ωB97M-V/C-PCM//B3LYP-D4 run on Ge–O bond cleavage in Ge(OH)3-OGe(OH)3 (a cluster model of GeO2) by H3PO4 in aqueous solution, 1 further explicit water, etchant at 1 mol/L, associative path (remark: this method missed its lab check) finished: Gibbs energy of the product complex relative to the separated reactants (25 °C) = 21.6 kJ/mol
RPBE//r2SCAN+rVV10 run on six-coordinated surface site of ScF3(100), reaction Sc(CO)* + CO(g) → Sc(CO)2* at a top Sc atom (originally bonded to 6 F), 1.62 nm² cell (remark: not checked against measurements; a state may be metastable) finished: reaction energy of the ligand's uptake = 2.01 eV
r2SCAN+rVV10 on rev-vdW-DF2 geometries run on pristine Ir(111), ordered monolayer of the alcohol C10H5F17O (R-OH → RO* + ½ H2, R = 1H,1H,2H,2H-perfluorodecyl) (remark: not checked against measurements; a thicker slab probably binds a little more strongly; a small difference, which magnifies errors) finished: reaction energy per added molecule (on going from 2.24 to 2.62 per nm², negative if favourable) = -1.0 eV, reaction energy per added molecule (on going from 2.62 to 3.14 per nm², negative if favourable) = -1.0 eV
one-shot HSE06 on r2SCAN+rVV10 orbitals and geometries run on 6-cation-layer free-standing (10-10) slab of hexagonal wurtzite ZnO (P63mc), 2×1 cell, bare, doped with 1 Be for Zn per 34 Å² cell, dopants in the outermost cation layer (remark: not checked against measurements) finished: solution energy (taking up wurtzite BeO and giving off wurtzite ZnO) = 0.132 eV per Be
PBEsol on r2SCAN geometries run on MoN (molybdenum mononitride) in #62, niobium diffusion via vacancies, on Mo's site, paired with a vacancy of Mo, axes b < c < a (remark: the same calculation in r2SCAN missed its lab check; the perfect host can distort, which makes this less sure) finished: activation energy of diffusion at a fixed vacancy concentration = 3.11 eV
r2SCAN+rVV10//rev-vdW-DF2 run on Al(CH3)3* → Al(CH3)2* + CH3* over Mo(110) precovered with acetylacetonate at 2.3 nm⁻², 1.75 nm² cell, acac: acetylacetonate (remark: the same calculation in rev-vdW-DF2 missed its lab check on clean surfaces' barriers; the layer has a lower arrangement that the search missed) finished: activation barrier from the adsorbed reactant = 0.21 eV, energy of the transition state relative to the gas-phase reactant = -1.32 eV
rev-vdW-DF2 run on OH* decomposition into H* + O* on aluminum/rhodium-terminated RhAl(110) with 8.9 O per nm² already adsorbed, 1.01 nm² cell (remark: this method missed its lab check on clean surfaces' barriers; the surface itself rearranges; the layer rearranges into a higher form than its reference, and a lower one may exist; the barrier may be too high, as the path starts above the reactants' lowest state; may include a further rebuilding of the surface) finished: reverse activation barrier from the separately adsorbed products = 1.07 eV
r2SCAN ΔSCF on r2SCAN+rVV10 geometries run on pristine Rh(111), Cl atom (in Cl3W; bonded to W) of the adsorbed product of the step WCl4* → WCl3* + Cl* (earlier: WCl5 dissociates at its bond to Cl), coverage 1.01 per nm² (remark: its lab check passed, but had no case like this; the product may have lower forms) finished: core-level Cl 2p3/2 binding energy (from the Fermi level, calibrated to one measured line) = 198.03 eV
r2SCAN ΔSCF on r2SCAN+rVV10 geometries run on dimerized Si(100) (2×1) with a monolayer of H, one on each dimer atom, Cl atom (in Cl4HMo; bonded to Mo; 5.1 Å above the adsorbate-free surface's top heavy atom) of reacted MoOCl4 (split into Cl4Mo (on H) and O (on Si)), coverage 0.85 per nm² (remark: not checked against measurements; other products may be lower; less sure, as electrons probably drifted into a level that the hole pulls down) finished: core-level Cl 2p3/2 binding-energy shift (relative to Cl bonded to Mo in gaseous MoOCl4) = -2.52 eV, final-state (screening) part of the Cl 2p3/2 shift (relative to Cl bonded to Mo in gaseous MoOCl4) = -1.32 eV
BEEF-vdW on rescaled rev-vdW-DF2 geometries run on outward diffusion of F at the Si/Ti-terminated Ti5Si3(0001) surface, the most weakly bound atom of an adsorbed layer of 4.2 F atoms/nm² (2 per cell), with the others left on the surface, from its most stable site up to 2.15 Å deep to that on the surface (remark: not checked against measurements; run without spin, though it may be magnetic; the saddle leads to a state with another adatom moved) finished: overall barrier (without zero-point energy) = 0.78 eV
ωB97X-D3(BJ) run on gas-phase ligand exchange between ZrHF3 and BH3 to form ZrH2F2 and BH2F finished: Zr-F distance (reacting bond in the first reactant) = 1.90 Å, Zr-F Mayer bond order (reacting bond in the first reactant) = 0.94, Hirshfeld charge on the Zr in the first reactant = 0.95 e, B-H distance (reacting bond in the second reactant) = 1.20 Å, B-H Mayer bond order (reacting bond in the second reactant) = 0.98, Hirshfeld charge on the B in the second reactant = 0.18 e
RPBE + defect scattering theory run on Al4Ca in #139, rearranged defect originating from N_Al, begun on the 4d Al site (remark: not checked against measurements; a host atom left its site as it relaxed) finished: residual resistivity in the dilute limit (averaged over directions) = 41.4 μΩ cm per at.%
PBE0-D3(BJ)//ωB97X-D3(BJ) run on gas-phase proton-transfer ligand exchange between SnCl2 and HN(CH3)2 forming Sn(N(CH3)2)Cl + HCl finished: reaction enthalpy at 298 K = 72.9 kJ/mol
hybrid DFT (HSE06) run on a Si dangling bond (backed by three Si) with P in place of the Si near the interface of HfSiO4 on Si(001), 0.6 Å into the Si from interface 2, the lower (001) face of Si against HfSiO4 (remark: one site in one model) finished: net spin moment (charge state 0) = 0.00 μB, length of the P atom's shortest bond, to Si (charge state 0) = 2.285 Å, intrinsic atomic orbital (IAO) charge of the P atom (charge state 0) = -0.27 e
LAK on r2SCAN geometries run on amorphous GaZnO_x (Ga/Zn = 1/1), O atom (bonded to 2 Ga and 1 Zn; 3.37 Å from the defect) at an O vacancy holding one H (charge +1; as H on metal; the missing O was bonded to 1 Ga and 3 Zn; nearest metals Zn at 1.9 Å, Zn at 1.9 Å, Ga at 2.0 Å, Zn at 2.4 Å and Zn at 3.7 Å) (remark: such values missed their lab check; a learned potential made the glass) finished: quadrupole coupling C_Q of ¹⁷O = 4.62 MHz
hybrid DFT (HSE06) run on rutile stannic oxide in #136, aluminum replacing tin adjacent to niobium replacing tin, charge +1, spin 1/2, about Cs symmetry, nucleus: O with 1 Al at 2.03 Å and 2 Sn at 2.22 to 2.25 Å, with the most spin finished: principal ¹⁷O hyperfine value (smallest in size) = 74.2 MHz, principal ¹⁷O hyperfine value (middle in size) = 75.9 MHz, principal ¹⁷O hyperfine value (largest in size) = -311 MHz, core-polarization part of the isotropic ¹⁷O hyperfine coupling = 111 MHz